HSE06 gives Pb4 Pt1 S4 Se1 in R-3m, no. 166 (remark: doubtful) a density of states within about 0.2 eV of the Fermi level of 0.267 states/eV per atom. LDA predicts that Cu2 Sn2 Y1 Zr1 in P-6m2, no. 187 has a density of states within about 0.2 eV of the Fermi level of 0.359 states/eV per atom. PBEsol gives Ge1 Lu1 Zr1 in P4/nmm, no. 129 (on the lattice of ScZrGe) a density of states within about 0.2 eV of the Fermi level of 0.728 states/eV per atom, a Drude plasma energy (mean over directions) of 3.649 eV, a Drude plasma energy (in the basal plane) of 3.974 eV, a Drude plasma energy (along c) of 2.894 eV, a resistivity times mean free path, ρλ (mean over directions) of 15.20 10⁻¹⁶ Ω m² and a resistivity times mean free path, ρλ (in the basal plane) of 12.88 10⁻¹⁶ Ω m². optB86b-vdW gives C2 Hf1 N1 Ti2 in P3m1, no. 156 a density of states within about 0.2 eV of the Fermi level of 0.224 states/eV per atom.